Formula; Symmetry; Case; Method; Remark; Result
triclinic GaInB2P4; P1; -; DFT-HSE06; -; calculated E_gap 0.98 eV
NdRh6Ge4; P-6m2; -; SevenNet-0 (machine-learned potential); -; bulk modulus B0 168 GPa
monoclinic PNO2H6; C2/m; -; mBEEF; -; density of states within about 0.2 eV of the Fermi energy 0.504 states/eV per atom
tetragonal AgFe2Ti3; P4/mmm; -; DFT-PBEsol; -; "density of states within about 0.2 eV of the Fermi energy 0.709 states/eV per atom; modulus of rigidity (Hill average) 67.13 GPa; polycrystalline Young's modulus (Hill) 177.1 GPa; c11 312.0 GPa; c12 80.85 GPa; c13 118.8 GPa"
C22H4F8O2; P-1; at 2 GPa; rVV10; without LO-TO splitting; ω_max(Γ) 3184 cm⁻¹
anatase (titanium(IV) oxide); -; -; DFT-PBEsol; -; median energy of optical transitions 5.372 eV
CoNiAgCu; Pmm2; +0.5% uniaxial strain along [001]; DFT-PBEsol; -; mean atomic volume 12.3 A^3/atom
trigonal PtSnTi2S8; P3m1; -2.4% biaxial (0001) strain at constant perpendicular cell length; GW (G0W0 from HSE06); -; calculated E_gap 0.99 eV
TaW2Ru; Fm-3m; -; WC; -; enthalpy of formation 0.11 eV per atom
tetragonal NiPd3PtFe5; P4mm; -; EAM (force field); -; lowest Γ-point phonon frequency excluding acoustic modes (imaginary reported as negative) 49.32 cm⁻¹
Sc2S2Se; R-3m; -; optB88-vdW; -; calculated E_gap 1.79 eV
trigonal MnLiRb2H6; P-3m1; -; DFT (LDA); -; enthalpy of formation -0.30 eV per atom
monoclinic Cu2La3Ge4; C2/m; ε_[100] = -1.2%, uniaxial; DFT-PBEsol; -; "density of states within about 0.2 eV of the Fermi energy 0.431 states/eV per atom; energy relative to the unstrained structure 1.460 meV atom⁻¹; uniaxial stress (tension positive) -1.565 GPa"
Co2HfGe2; I4/mmm; -; RPA@r²SCAN; -; enthalpy of formation -0.35 eV per atom
cubic Ir3V; Pm-3m; at p = 2 GPa; PET-OMAD-S (machine-learned potential); -; bulk modulus B0 328 GPa
orthorhombic Zr2Si2CGe3; Cmm2; -; SOGGA; -; mean atomic volume 18.1 A^3/atom
tetragonal FeLuNO; P4/mmm; -; PBEsol+SOC; -; calculated E_gap 0.00 eV
tetragonal PdIr3Sm2Si4; P-4m2; -; DFT (LDA); -; net magnetization 1.13 Bohr magnetons per atom
PbGaF5; C2/c; -; DFT-PBEsol; -; enthalpy of formation -2.52 eV per atom
trigonal Al2TaHf3C2; P-3m1; ordered, space group P-3m1, 17% unlike pairs; DFT (LDA); doubtful: it includes the strain energy of another functional's geometry; enthalpy of formation -0.70 eV per atom
TaW2Re4; I4mm; -; r²SCAN+rVV10; doubtful: it includes the strain energy of another functional's geometry; enthalpy of formation 0.02 eV per atom
CaRu2BPb2; P4/mmm; on the lattice of CaRu2BGe2; BLYP; -; density of states within about 0.2 eV of the Fermi energy 0.395 states/eV per atom
CdGePAs; P1; -; DFT-HSE06; -; "ρ_calc 5.066 g cm⁻³; mean nearest-neighbour distance 2.420 angstrom; lattice parameter a 6.895 angstrom; b-axis lattice constant 6.937 angstrom; c 8.304 angstrom"
tetragonal RbK3Cl8F4; I4/mmm; -; DFT-PBEsol; -; electron effective mass m* 0.49 m0